{"compound": "Cs₃Au₂", "space_group": "Pnma, No. 62", "method": "r²SCAN", "net magnetic moment μ [μB/atom]": 0.00}
{"compound": "MnAl₁₅Sn₈O₃₂", "space_group": "P1, No. 1", "method": "r²SCAN", "remark": "the magnetic order is undecided", "net magnetic moment μ [μB/atom]": 0.07}
{"compound": "TlYTe₄", "space_group": "P4/nbm, No. 125", "method": "r²SCAN", "net magnetic moment μ [μB/atom]": 0.00}
{"compound": "PbCu₂Te₃", "space_group": "Imm2, No. 44", "method": "r2SCAN+rVV10", "net magnetic moment μ [μB/atom]": 0.00}
{"compound": "CsNbSBr4", "space_group": "C2", "method": "HSE06+D3", "net magnetic moment μ [μB/atom]": 0.00}
{"compound": "Cd₂GeS₄", "space_group": "I4̄, No. 82", "method": "r²SCAN", "net magnetic moment μ [μB/atom]": 0.00}
{"compound": "LaYSe3", "space_group": "Pnma", "method": "r²SCAN", "net magnetic moment μ [μB/atom]": 0.00}
{"compound": "molybdenum(VI) nitride trichloride", "space_group": "P1̄, No. 2", "method": "r2SCAN+D4", "net magnetic moment μ [μB/atom]": 0.00}
{"compound": "CuMg31O32", "space_group": "P4/mmm", "method": "r²SCAN", "remark": "the magnetic order is undecided", "net magnetic moment μ [μB/atom]": 0.02}
{"compound": "Y₆Ni₂Hg", "space_group": "Immm, No. 71", "method": "r²SCAN", "net magnetic moment μ [μB/atom]": 0.00}
{"compound": "yttrium digermanate", "space_group": "P4₃2₁2, No. 96", "method": "r²SCAN", "net magnetic moment μ [μB/atom]": 0.00}
{"compound": "Rb₂Ge₂O₅", "space_group": "C2/c, No. 15", "method": "HSE06", "net magnetic moment μ [μB/atom]": 0.00}
{"compound": "BeZnSn₂As₄", "space_group": "I4̄2m, No. 121", "method": "HSE06", "net magnetic moment μ [μB/atom]": 0.00}
{"compound": "CaFe2O4-type strontium indium oxide", "method": "r2SCAN+rVV10", "net magnetic moment μ [μB/atom]": 0.00}
{"compound": "Mg₈Cd₁₅SnSe₁₆S₈", "space_group": "P1, No. 1", "method": "HSEsol", "net magnetic moment μ [μB/atom]": 0.00}
{"compound": "LaRuSb₂", "space_group": "P4/nmm, No. 129", "method": "r2SCAN+rVV10", "net magnetic moment μ [μB/atom]": 0.00}
{"compound": "γ-copper monobromide", "method": "HSE06+D3", "net magnetic moment μ [μB/atom]": 0.00}
{"compound": "CdSb4Se7", "space_group": "C2/m", "method": "r2SCAN+rVV10", "net magnetic moment μ [μB/atom]": 0.00}
{"compound": "Li8Nb2O9", "space_group": "P-1", "method": "r²SCAN", "net magnetic moment μ [μB/atom]": 0.00}
{"compound": "WIn₃Al₈Sb₁₂", "space_group": "P1, No. 1", "method": "r2SCAN+rVV10", "net magnetic moment μ [μB/atom]": 0.00}
{"compound": "Bi2WO4(TeO3)2", "space_group": "C2/c", "method": "HSE06+D3", "net magnetic moment μ [μB/atom]": 0.00}
{"compound": "BiCuOS", "space_group": "P4/nmm", "method": "r²SCAN", "net magnetic moment μ [μB/atom]": 0.00}
{"compound": "CaPd6BAs", "space_group": "F-43m", "method": "r²SCAN", "net magnetic moment μ [μB/atom]": 0.00}
{"compound": "La₃CoO₇", "space_group": "Cmcm, No. 63", "method": "r2SCANh", "net magnetic moment μ [μB/atom]": 0.18}